r²SCAN+rVV10 gives the reaction Sc(NMe2)2* + F* + HNMe2(g) → Sc(NMe2)3* + HF(g) at a top Sc atom (originally bonded to 5 F) on ScF3(100) (5-fold-coordinated site) (1.62 nm² supercell) (remark: not checked against measurements; a state may be metastable; includes a rearrangement of the surface) a reaction energy of ligand uptake of 1.61 eV.

r²SCAN+rVV10 gives the reaction CoCl* + F* + SiCl4(g) → CoCl2* + SiFCl3(g) at a top Co atom (originally bonded to 5 F) on CoF2(110) facet (1.25 nm² supercell) (remark: not checked against measurements; a structure isn't fully relaxed) a reaction energy of ligand uptake of -0.85 eV.

HSE06-D3(BJ)//r²SCAN+rVV10 gives the reaction La(THF)* + THF(g) → La(THF)2* at a top La atom (originally bonded to 8 Cl) on LaCl3(10-10) facet (1.96 nm² supercell) (remark: not checked against measurements; a state may be metastable) a reaction energy of ligand uptake of -0.50 eV.

HSE06-D3(BJ)//r²SCAN+rVV10 predicts that the reaction Si(acnac)2* + Hacnac(g) → Si(acnac)3* + H* (on O) (acnac = 4-iminopent-2-en-2-olate) at a top Si atom (originally bonded to 4 O) on amorphous SiO2 with 1.4 free OH per nm² (1.45 nm² cell) (remark: not checked against measurements; a state is an ion pair, not a neutral adsorbed molecule; a state may be metastable; another Si also takes a fifth neighbour, which the equation doesn't show; crowded by its periodic images; one patch of a glass that a learned potential made; the site is in a strained three-membered ring; the surface is metastable, as it has a lower form) has a reaction energy of ligand uptake of -1.57 eV.

r²SCAN+rVV10 gives the reaction Ti(CF3COO)2* + CF3COOH(g) → Ti(CF3COO)3* + H* (on O) at a top Ti atom (originally bonded to 5 O) on clean anatase TiO2 (101) slab (1.55 nm² supercell) (remark: not checked against measurements; a state may be metastable) a reaction energy of ligand uptake of -1.18 eV.

RPBE//r²SCAN+rVV10 gives the reaction Zr(NMe2)3* + F* + Ga(NMe2)3(g) → Zr(NMe2)4* + GaF(NMe2)2(g) at a top Zr atom (originally bonded to 6 F) on beta-ZrF4 (-111) (1.80 nm² supercell) (remark: not checked against measurements; a state may be metastable) a reaction energy of ligand uptake of 0.85 eV.

HSE06-D3(BJ)//r²SCAN+rVV10 gives the reaction Zr* + N2H4(g) → Zr(N2H4)* at a top Zr atom (originally bonded to 6 F; already out on the surface, 6.4 Å from its lattice site) on fluorine-terminated m-ZrO2(-111) with a F surface density of 18.0 nm⁻² (reconstructed surface, 1.33 nm² cell) (remark: not checked against measurements; a state may be metastable; includes a rearrangement of the surface; the surface has many rebuilt forms, and lower ones may exist; the surface is metastable, as it has a lower form) a reaction energy of ligand uptake of -1.31 eV.

r²SCAN+rVV10 predicts that the reaction Pb(CH3)* + F* + Al(CH3)3(g) → Pb(CH3)2* + AlF(CH3)2(g) at a top Pb atom (originally bonded to 7 F) on beta-PbF2 (111) (1.35 nm² supercell) (remark: not checked against measurements; may include a rearrangement of the surface) has a reaction energy of ligand uptake of 0.51 eV.

RPBE//r²SCAN+rVV10 gives the reaction AlCl3* + NH3(g) → AlCl3(NH3)* at a top Al atom (originally bonded to 3 O) on pristine amorphous Al2O3 surface (1.11 nm² supercell) (remark: not checked against measurements; a state may be metastable; one patch of a glass that a learned potential made) a reaction energy of ligand uptake of -0.80 eV.

ωB97M-V//r²SCAN+rVV10 predicts that the reaction Sr* + F* + HNMe2(g) → Sr(NMe2)* + HF(g) at a top Sr atom (originally bonded to 7 F) on SrF2(111) facet (1.29 nm² supercell) (remark: not checked against measurements) has a reaction energy of ligand uptake of 2.22 eV.

RPBE//r²SCAN+rVV10 predicts that the reaction Zr* + F* + SiH4(g) → ZrH* + SiH3F(g) at a top Zr atom (originally bonded to 6 F) on amorphous form of ZrF4 (1.39 nm² supercell) (remark: not checked against measurements; one site of one small amorphous model) has a reaction energy of ligand uptake of 0.70 eV.

HSE06-D3(BJ)//r²SCAN+rVV10 gives the reaction Sn* + F* + NH3(g) → Sn(NH2)* + HF(g) at a top Sn atom (originally bonded to 5 O and 1 F) on fluorinated rutile SnO2(110), with 9.3 F per nm² (1.29 nm² cell) (remark: not checked against measurements; a state may be metastable; sensitive to the slab's thickness) a reaction energy of ligand uptake of 0.24 eV.

rev-vdW-DF2//r²SCAN+rVV10 gives the reaction Mg* + NMe3(g) → Mg(NMe3)* at a top Mg atom (originally bonded to 5 F) on MgF2(110) facet (1.58 nm² supercell) (remark: not checked against measurements) a reaction energy of ligand uptake of -1.21 eV.

HSE06-D3(BJ)//r²SCAN+rVV10 gives the reaction Hf(NMe2)* + F* + Ga(NMe2)3(g) → Hf(NMe2)2* + GaF(NMe2)2(g) at a top Hf atom (originally bonded to 6 F) on amorphous form of HfOF2 (1.39 nm² supercell) (remark: not checked against measurements; one site of one small amorphous model) a reaction energy of ligand uptake of -0.09 eV.

rev-vdW-DF2//r²SCAN+rVV10 predicts that the reaction Hf* + F* + Zn(C2H5)2(g) → Hf(C2H5)* + ZnF(C2H5)(g) at a top Hf atom (originally bonded to 6 F) on HfF4(-111) facet (1.78 nm² supercell) (remark: not checked against measurements) has a reaction energy of ligand uptake of 1.08 eV.

HSE06-D3(BJ)//r²SCAN+rVV10 predicts that the reaction Al* + F* + Hacnac(g) → Al(acnac)* + HF(g) (acnac = 4-iminopent-2-en-2-olate) at a top Al atom (originally bonded to 6 F) on 6-coordinate surface site on α-AlF3(01-12) (1.92 nm² supercell) (remark: not checked against measurements) has a reaction energy of ligand uptake of -0.97 eV.